Calculated properties

AM05 predicts that a neutral O vacancy (V_O) (next to 2 Hf) in HfZrO4 (space group P-4m2, tetragonal) (24-atom cell, from the pure elements) (remark: doubtful: it includes the strain energy of another functional's geometry) has a defect formation energy of 6.14 eV.